Calculations on the gas-phase oxidative addition of HCl to PtCl2(CO) to form PtHCl3(CO) with ωB97X-D3(BJ) yield a net atomic charge of Pt in the product from Hirshfeld population analysis of 0.50 e.